compound	space group	case	functional	remark	net spin moment [μB per atom]
Ni3CoFe2	P-3m1	(10-10) surface, 6.4 Å film	HSE06	doubtful: the cells may be in different spin or electronic states, so their differences needn't come from the stated change	1.79
ZrMoO4	I41/amd	-	PBEsol	-	0.33
VMnFeCo	F-43m	(110) surface, 8.0 Å film	PBEsol	doubtful	1.16
PuNa2Cl6	C2/m	-	HSE06	-	0.44